Crystal & Space group & Method & Result \\
\hline
Nb₂AsP & P-6m2 & MACE-MPA-0 (machine-learned potential) & bulk modulus B_0 184 GPa \\
Ca2FeNbO6 & P21/m & PBE+U & a 5.478 angstrom; b-axis lattice constant 7.814 angstrom; lattice parameter c 5.659 angstrom; angle between the a and c axes of the conventional cell 90.20 deg \\